Relaxed structures from a DFT study of these cases:
- a Si dangling bond (backed by three C) with added Cl near the interface of SiO2 on the polar faces of 4H-SiC (model 2)
- a Si dangling bond (backed by three C) near the interface of SiO2 on the polar faces of 4H-SiC (model 2)

They can include metastable forms and reference structures, such as a clean host or a free molecule. Learned potentials proposed many of the starting structures, and made any amorphous part.

A periodic cell (C91ClH7O62Si119), relaxed in HSE06:
280
Lattice="11.0972 0 0 -0.4268 11.089 0 -0.5752 0.4311 25.8088" pbc="T T T"
C 1.579 0.626 0.693
C 9.672 1.321 0.669
C 3.68 2.874 0.714
C 8.812 4.261 0.744
C 5.812 5.075 0.699
C 2.786 5.805 0.736
C 7.064 10.179 0.676
C 4.112 10.986 0.685
C 6.678 2.069 0.778
C 0.695 3.567 0.817
C -0.192 6.51 0.792
C 7.952 7.259 0.781
C 4.956 8.001 0.767
C 1.953 8.742 0.786
C 10.094 9.48 0.789
Si 3.261 1.14 1.345
Si 5.395 3.321 1.327
Si 7.54 5.529 1.348
Si 3.675 9.235 1.32
Si 8.799 10.701 1.305
Si 6.245 0.356 1.356
Si 0.275 1.83 1.352
Si 8.388 2.545 1.355
Si 2.396 4.079 1.39
Si 10.5 4.783 1.414
Si 4.506 6.294 1.352
Si 1.52 7.029 1.393
Si 9.648 7.761 1.387
Si 6.657 8.468 1.377
Si 0.702 9.995 1.353
C 6.242 0.36 3.243
C 3.262 1.121 3.237
C 0.268 1.839 3.244
C 8.386 2.571 3.244
C 5.394 3.337 3.225
C 7.524 5.533 3.243
C 4.526 6.282 3.244
C 3.681 9.258 3.226
C 0.695 9.997 3.245
C 8.785 10.714 3.213
C 2.402 4.07 3.269
C 10.507 4.799 3.286
C 1.542 7.027 3.272
C 9.656 7.762 3.27
C 6.667 8.495 3.26
Si 1.553 0.621 3.874
Si 9.658 1.343 3.863
Si 6.671 2.095 3.856
Si 3.69 2.844 3.874
Si 0.694 3.566 3.888
Si 8.798 4.299 3.879
Si 5.813 5.054 3.865
Si 2.825 5.795 3.885
Si -0.162 6.533 3.891
Si 7.949 7.262 3.875
Si 4.953 8.013 3.861
Si 1.973 8.764 3.866
Si 10.082 9.495 3.859
Si 7.093 10.221 3.866
Si 4.107 10.972 3.865
C 9.665 1.357 5.747
C 6.666 2.106 5.743
C 4.953 8.011 5.744
C 10.089 9.499 5.745
C 7.099 10.235 5.745
C 1.553 0.627 5.762
C 3.687 2.842 5.763
C 0.698 3.575 5.773
C 8.801 4.306 5.76
C 5.813 5.052 5.751
C 2.827 5.792 5.763
C -0.152 6.534 5.768
C 7.953 7.264 5.755
C 1.974 8.762 5.751
C 4.106 10.978 5.75
Si 10.941 0.131 6.389
Si 7.953 0.881 6.364
Si 4.967 1.611 6.391
Si 1.981 2.348 6.401
Si 10.087 3.081 6.394
Si 7.094 3.827 6.392
Si 4.109 4.568 6.398
Si 1.125 5.303 6.404
Si 9.242 6.029 6.379
Si 6.239 6.776 6.37
Si 3.242 7.52 6.375
Si 0.269 8.265 6.385
Si 8.385 9 6.362
Si 5.384 9.74 6.364
Si 2.402 10.483 6.391
C 7.956 0.9 8.241
C 8.388 9.005 8.241
C 5.386 9.74 8.245
C 4.971 1.617 8.288
C 1.983 2.352 8.296
C 10.093 3.089 8.29
C 7.097 3.836 8.29
C 4.109 4.574 8.295
C 1.131 5.307 8.3
C 9.258 6.025 8.258
C 6.243 6.778 8.253
C 3.231 7.518 8.254
C 0.271 8.268 8.279
C 2.402 10.487 8.286
C -0.585 11.224 8.285
Si 7.978 7.258 8.824
Si 4.935 8.001 8.837
Si 7.106 10.262 8.815
Si 1.547 0.629 8.916
Si 9.655 1.37 8.904
Si 6.68 2.114 8.914
Si 3.691 2.85 8.921
Si 0.703 3.586 8.921
Si 8.81 4.317 8.915
Si 5.814 5.067 8.919
Si 2.831 5.806 8.934
Si -0.146 6.543 8.915
Si 1.976 8.759 8.905
Si 10.086 9.495 8.897
Si 4.119 10.973 8.894
C 7.99 7.253 10.666
C 4.926 7.991 10.688
C 7.114 10.272 10.655
C 1.542 0.638 10.813
C 9.649 1.369 10.796
C 6.689 2.114 10.814
C 3.696 2.855 10.811
C 0.704 3.597 10.81
C 8.809 4.325 10.811
C 5.813 5.067 10.82
C 2.833 5.814 10.845
C -0.139 6.556 10.813
C 1.988 8.77 10.796
C 10.09 9.494 10.789
C 4.129 10.973 10.781
Si 6.675 8.508 11.09
Si 6.281 0.369 11.392
Si 3.273 1.122 11.403
Si 0.241 1.885 11.432
Si 10.518 4.833 11.432
Si 7.526 5.584 11.402
Si 9.644 7.766 11.409
Si 3.715 9.236 11.401
Si 0.705 9.986 11.428
Si 8.789 10.718 11.387
Si 8.393 2.601 11.476
Si 5.405 3.333 11.464
Si 2.413 4.083 11.468
Si 4.545 6.307 11.474
Si 1.566 7.07 11.479
C 6.672 8.498 12.812
C 6.315 0.343 13.295
C 3.283 1.109 13.287
C 0.213 1.9 13.334
C 10.517 4.858 13.309
C 7.515 5.623 13.291
C 9.615 7.77 13.335
C 3.771 9.232 13.302
C 0.712 9.998 13.341
C 8.766 10.681 13.277
C 8.407 2.612 13.424
C 5.417 3.311 13.381
C 2.423 4.084 13.376
C 1.572 7.122 13.402
C 4.563 6.316 13.468
Si 1.536 0.675 13.792
Si 7.786 7.452 13.824
Si 7.05 9.992 13.808
Si 4.183 10.966 13.827
Si 8.807 4.416 13.928
Si -0.165 6.583 13.946
Si 5.217 8.086 13.858
Si 10.066 9.481 13.873
Si 9.626 1.27 14.009
Si 6.708 2.051 13.99
Si 3.699 2.815 13.969
Si 0.68 3.64 13.975
Si 5.866 5.053 13.966
Si 2.808 5.836 14.04
Si 2.079 8.872 14.037
C 6.693 8.521 15.123
O 4.327 10.912 15.448
O 9.917 9.429 15.499
O 9.587 0.869 15.641
O 6.755 1.913 15.621
O 3.72 2.655 15.589
O 0.663 3.932 15.61
O 8.721 4.666 15.553
O 6.098 5.011 15.599
O -0.04 6.474 15.582
O 2.503 5.781 15.678
O 2.312 9.28 15.666
Cl 1.34 0.95 15.781
Si 1 5.407 16.25
H 6.711 8.533 16.207
Si 7.438 4.877 16.517
Si 3.335 10.257 16.535
Si 9.494 10.59 16.517
Si 3.7 2.082 17.099
Si 6.682 2.214 17.208
O 3.341 0.496 17.395
O 7.37 3.625 17.504
O 7.55 6.118 17.518
O 8.212 10.201 17.452
O 4.208 9.385 17.561
O -0.41 10.622 17.611
O 5.167 2.287 17.704
O 0.819 5.501 17.848
O 2.734 3.054 17.96
O 7.437 1.211 18.179
O 5.747 7.574 18.596
O 0.742 1.717 18.787
Si 7.857 11.095 18.767
Si 6.931 6.559 18.938
Si 4.492 8.522 18.872
Si -0.346 11.395 19.012
O 3.201 7.601 19.106
Si 1.887 2.704 19.286
Si 0.536 5.363 19.44
O 9.647 0.481 19.498
O 8.1 7.4 19.638
O 1.029 3.912 19.898
O 6.419 5.364 19.936
O 10.111 5.728 19.878
O 7.011 10.377 19.922
O -0.504 8.307 19.974
O 0.593 10.636 20.087
O 3.84 5.288 20.254
Si 9.507 7.163 20.348
O 4.724 9.341 20.252
O 5.264 0.794 20.381
O 2.88 2.082 20.391
O 1.418 6.344 20.367
Si 2.981 6.643 20.375
Si 5.652 10.556 20.769
Si 5.238 4.812 20.908
Si 0.151 9.394 20.986
Si 4.295 1.842 21.118
O 5.158 3.214 21.112
O 3.46 7.378 21.727
O 9.179 7.385 21.926
O 1.355 8.827 21.873
O 10.077 9.85 22.009
O 5.369 5.413 22.416
O 5.995 10.621 22.357
O 3.931 1.204 22.566
Si 2.681 8.406 22.676
Si 9.294 8.72 22.84
O 3.51 9.723 23.093
O 7.934 9.341 23.401
Si 6.974 10.621 23.643
Si 3.066 11.178 23.639
O 8.153 0.96 23.779
Si 5.489 4.706 23.856
O 1.457 11.057 23.893
O 7.002 4.199 23.982
O -0.428 1.155 24.103
O 4.567 3.376 24.059
O 2.683 4.935 24.083
O 2.448 7.631 24.069
O 10.174 8.299 24.13
O 1.888 2.493 24.151
O 9.333 3.359 24.215
O 8.957 5.996 24.238
O 0.442 6.041 24.253
Si 1.081 1.164 24.646
Si 9.27 1.79 24.609
Si 3.06 3.471 24.677
Si 8.376 4.571 24.712
Si 1.983 6.229 24.712
Si 10.241 6.824 24.777
O 4.129 0.531 25.064
O 5.208 5.767 25.068
O 6.238 10.381 25.066
H 6.098 2.452 25.495
H 0.116 4.022 25.531
H 7.359 7.718 25.494
H 4.415 8.421 25.482
H 1.345 9.16 25.503
H 9.55 9.862 25.507
